Calculated properties

HSE03 run on Sr2Ag2Pd2ZnGe3 (P-4m2), m/n superlattice, m = 1, n = 1 finished: calculated band gap = 0.00 eV
r2SCAN run on LaPd2SbAs (P4/nmm) finished: formation energy = -1.02 eV per atom
rev-vdW-DF2 run on B2 PdAl finished: bulk modulus = 157 GPa
PET-MAD-S 1.6 (machine-learned potential) run on MgCdGe2P4 (R3m), 1 + 1 superlattice finished: elastic constant C44 = 25.48 GPa, Poisson's ratio (Hill average) = 0.322, longitudinal speed of sound in a polycrystal = 5.014 km/s, transverse speed of sound in a polycrystal = 2.571 km/s, elastic Debye temperature = 302.0 K
PBEsol run on V5Cu (P4/mmm) finished: density of states within about 0.4 eV of the Fermi level = 1.253 states/eV per atom
SevenNet-l3i5 (machine-learned potential) run on SrRh2B2 (Fddd) finished: formation energy = -0.57 eV per atom
PBEsol run on Ir3NiAu (P2/c), m/n superlattice, m = 2, n = 2 finished: density of states within about 0.4 eV of the Fermi level = 1.295 states/eV per atom, largest spin moment on one atom = 0.009 μB
WC run on TiAu2 (I4/mmm) finished: net magnetic moment = 0.10 μB per atom
MVS run on Tb2CuInC (P4/mmm) finished: density of states within about 0.4 eV of the Fermi level = 1.146 states/eV per atom, spin polarisation near the Fermi level = -46.62 %, largest spin moment on one atom = 6.051 μB
r²SCAN+D3(BJ) run on 2H-chromium disulfide finished: formation energy = -0.71 eV per atom
PBEsol run on Fe3Pd2Pt2Ni (P4/nmm), 2 + 2 superlattice finished: shear modulus (Hill average) = 99.05 GPa, Young's modulus (Hill average) = 258.0 GPa, Poisson's ratio (Hill average) = 0.303, longitudinal speed of sound in a polycrystal = 5.177 km/s, transverse speed of sound in a polycrystal = 2.755 km/s, elastic Debye temperature = 387.9 K
PBEsol run on Hf2V4AsP (C2/m), 2 + 2 superlattice finished: volume = 15.0 Å³ per atom
PBEsol run on Cu3Ag3In2 (R-3m), m/n superlattice, m = 2, n = 2 finished: volume = 15.8 Å³ per atom
HSE06 run on sphalerite (zinc sulfide) finished: lattice constant a = 5.425 Å, density = 4.053 g/cm³, mean distance to the nearest neighbour = 2.349 Å, mean distance from S to its 4 nearest neighbours = 2.349 Å [expt.: a = 5.4 Å (sphalerite 3C, cubic cell), density 4.1 g/cm³ (β (cubic), theoretical density)]
PET-MAD-S 1.6+D3(BJ) (machine-learned potential) run on ordered AgBr0.5I0.5, two-dimensional (2D) nanosheet, 180°-twisted bilayer, I-on-Br stacking finished: binding energy of the two layers = 0.140 J/m²
r2SCAN run on CaCu2O3 (Pmmn) finished: density of states within about 0.4 eV of the Fermi level = 0.278 states/eV per atom
HSE06 run on VWO4 (P2_1/m), m/n superlattice, m = 4, n = 4 (remark: doubtful: the cells may differ in a second way, such as a distortion that only some of them made, so their differences needn't come from the stated change) finished: density of states within about 0.4 eV of the Fermi level = 0.132 states/eV per atom
r2SCAN run on ZrTiAl6 (I4mm), 1 + 1 superlattice finished: density of states within about 0.4 eV of the Fermi level = 0.295 states/eV per atom
optB88-vdW run on D019 Ti3Sn (P6_3/mmc) finished: density of states within about 0.4 eV of the Fermi level = 1.255 states/eV per atom
PET-OMat-S (machine-learned potential) run on Mo2CoPt (I4/mmm) finished: formation energy = -0.14 eV per atom
r2SCAN run on Li2Cd2Ag (P4/m), m/n superlattice, m = 1, n = 1 finished: density of states within about 0.4 eV of the Fermi level = 0.301 states/eV per atom
PBEsol run on L11 PtAg finished: calculated band gap = 0.00 eV
LDA run on MnPtS4 (C2/m) finished: largest spin moment on one atom = 2.840 μB
PBEsol run on Mn2CoAl (F-43m) (remark: doubtful) finished: volume = 11.2 Å³ per atom
LAK run on chromium sulfide chloride, two-dimensional (2D) nanosheet, bilayer, parallel stacking, Cl over Cr finished: net magnetic moment = 1.00 μB per atom
r2SCAN run on Zn2CrWN4 (P3m1), m/n superlattice, m = 1, n = 1 finished: calculated band gap = 0.00 eV
r2SCAN run on cubic perovskite barium zirconate (remark: doubtful) finished: hole mass (harmonic mean over directions) = 1.269 m_e
r2SCAN run on Ta6WIr5 (Cmmm) finished: density = 19.16 g/cm³, mean distance to the nearest neighbour = 2.774 Å, lattice constant a = 4.111 Å, lattice constant b = 12.46 Å, lattice constant c = 7.550 Å, mean distance from Ta to its 14 nearest neighbours = 2.973 Å
mBEEF run on Hf2Ni8AgHg (Pmn2_1), m/n superlattice, m = 2, n = 2 (remark: doubtful: it includes the strain energy of another functional's geometry) finished: formation energy = -0.33 eV per atom
SevenNet-0 (machine-learned potential) run on W4Ir2PtAg (Pmm2) finished: highest zone-centre vibration of the computed cell = 196.2 cm⁻¹
r²SCAN-L run on epsilon carbide (Fe3C) finished: density of states within about 0.4 eV of the Fermi level = 0.705 states/eV per atom, spin polarisation near the Fermi level = -31.81 %, largest spin moment on one atom = 2.087 μB
BEEF-vdW run on MoIrCo2 (Ama2) finished: density of states within about 0.4 eV of the Fermi level = 0.861 states/eV per atom, spin polarisation near the Fermi level = -2.50 %, largest spin moment on one atom = 0.880 μB